Ag2AlF5 in Immm; PET-MAD-S 1.6 (machine-learned potential); atomic volume: 12.9 Å3/atom
HfSiC2 in P63mc; DD-r2SCANH; calculated largest gap near E_F: 1.658 eV; calculated electronic gap between occupied and empty levels: 1.658 eV
orthorhombic In2CuCa in Cmcm, Zr-for-Ca substitution, substitution level 1/8; AM05; D(E) averaged from about 0.4 eV below to about 0.4 eV above E_F: 0.376 states/eV per atom
orthorhombic Ba4SbS2 in Cmcm; r2SCAN+D4; D(E) averaged from about 0.4 eV below to about 0.4 eV above E_F: 0.550 states/eV per atom
tetragonal AgRh2Ba4 in I-42d, Pt-for-Ag substitution, substitution level 1/4; r2SCAN; cell parameter a: 9.792 Å; length of lattice vector c: 9.448 Å; average bond length at the dopant site (8 nearest neighbors): 3.341 Å; ΔV_atom/V_atom: -1.597 %
monoclinic Bi2RhTi4 in C2/c, neutral Bi-on-Rh antisite, relative to the pure elements, supercell of 28 atoms; r2SCAN; energy of formation: 2.82 eV
monoclinic Ga6In2Se7S in Cm, two-dimensional crystal, 1L; HSE06+D3; ionization potential (IP): 6.27 eV
alpha-cristobalite SiO2 in P41212, (101) surface, 12.3 Å film; HISS; electron affinity χ: 1.83 eV [observed: SiO2 (phase not stated): electron affinity = 0.9 eV]